{"formula": "LaCsS2", "sg": "P63/mmc", "xc": "HSE06", "calculated band gap [eV]": 3.43}